Calculated properties

Task: estimate the HSE06+SOC result for a Sb$_{\mathrm{Bi}}$ center in Cu$_{2}$BiInSe$_{4}$ in I-42m (1 out of 4) (remark: doubtful: the step to a band edge, which was taken from another method's bands, may not hold here).
Answer: calculated maximum bandgap in the neighbourhood of the Fermi energy 1.118 eV and calculated energy gap between occupied and unoccupied states 1.118 eV

Task: estimate the TM result for the (100) surface of SrGaAlS4 in P4/nbm (11.0 Å film).
Answer: ionization potential 6.45 eV